Calculated properties

We ran DFT (LDA) on GaInO4Zn(11-20) surface (R3m, No. 160) (t_film = 8.2 Å) and found that its γ_surf is 1.32 J m⁻².

We ran PET-OMat-S (machine-learned potential) on CSi3 (R3m, No. 160) and found that its V/N is 14.8 A^3/atom.

When substitutional Sb on the Se site (SbSe) in CdHg2SeTe2 (P3m1, No. 156) (1 out of 4) is calculated with DFT-r2SCAN (remark: doubtful), the net magnetic moment of the simulation cell (spin only) is 0.334 μ_B and the largest atomic spin magnetic moment is 0.041 μ_B.

We ran MACE-MPA-0 (machine-learned potential) on ordered Sn0.25Ge0.5Si0.25O2 (Imm2, No. 44) and found that its heat of formation is -1.98 eV per atom.